First-principles data

gas-phase dissociation SiF4(thf) → SiF4 + THF, thf: tetrahydrofuran | r2SCAN-D4//ωB97X-D3(BJ) (remark: not checked against measurements) | bond dissociation energy at 0 K: 0.27 eV